Computed values

According to r²SCAN+rVV10, K6TaAs4 [P63mc] has a nearest neighbours (Ta–As) of 2.46 Å and a nearest neighbours (K–As) of 3.32 Å.
According to r²SCAN+rVV10, C$_{11}$H$_{10}$Cl$_{2}$N$_{4}$OZn [Fdd2] has a field gradient Vzz (Zn) of 0.87 ×10²¹ V/m², a field gradient's asymmetry (Zn) of 0.55, a quadrupole coupling size (Zn) of 2.58 MHz, a highest NQR line (Zn) of 0.734 MHz, a field gradient Vzz (O) of -13.2 ×10²¹ V/m² and a field gradient's asymmetry (O) of 0.52.
According to r2SCAN, CmP$_{3}$O$_{9}$ [C222$_{1}$] has a distance to the next conduction band of its spin of 0.00 eV, a hole mass of 5.9 m_e, a hole density of states mass of 9.4 m_e, an effective density of valence states at 300 K of 7.2e+20 per cm³ and a distance to the next valence band of its spin of 0.08 eV.
At the r2SCAN level, Y$_{2}$MnN$_{3}$ (yttrium manganese nitride) [Immm] shows a mean Bader basin volume (Y) of 12.6 Å³, a mean Bader basin volume (Mn) of 10.7 Å³ and a mean Bader basin volume (N) of 13.7 Å³.
According to r2SCAN, ordered Ta$_{0.2}$Nb$_{0.8}$Ir [P4/mmm] has a plasma frequency of 7.32 eV, a rms Fermi velocity of 6.63 ×10⁵ m/s, a resistivity times mean free path of 6.45 ×10⁻¹⁶ Ω m², a lowest plasma frequency of 6.81 eV, a highest plasma frequency of 7.57 eV and a resistivity times mean free path along best axis of 5.84 ×10⁻¹⁶ Ω m².
At the r²SCAN shifted to the HSE06 gap level, BaAl2GeS6 [P1] shows an onset of direct absorption at 1 per μm of 4.01 eV, a calculated onset above band gap of 0.13 eV, an onset of direct absorption at 10 per μm of 4.22 eV, a direct absorption at 589 nm of 0.00 per μm and an efficiency of an ideal solar cell 0.5 μm thick by direct absorption of 0.0 %.
According to r²SCAN shifted to the HSE06 gap, GeSi7O16 [P3121] has an onset of direct absorption at 1 per μm of 8.04 eV, a calculated onset above band gap of 0.75 eV, an onset of direct absorption at 10 per μm of 8.65 eV, a direct absorption at 589 nm of 0.00 per μm and an efficiency of an ideal solar cell 0.5 μm thick by direct absorption of 0.0 %.
According to r2SCAN, the Hf-Ni-Ir compound HfNi$_{2}$Ir [P4/mmm] has a net magnetic moment of 0.13 μB per atom.